SiSn (space group P6₃mc, no. 186) was studied in PBEsol (remark: doubtful: it includes the strain energy of another functional's geometry), where its total energy with respect to the P2/c structure equals -56.75 meV atom⁻¹.
M-YTaO4 (space group C2/c) was studied in PBEsol, where its total energy with respect to the P2/c structure equals 5.58 meV atom⁻¹.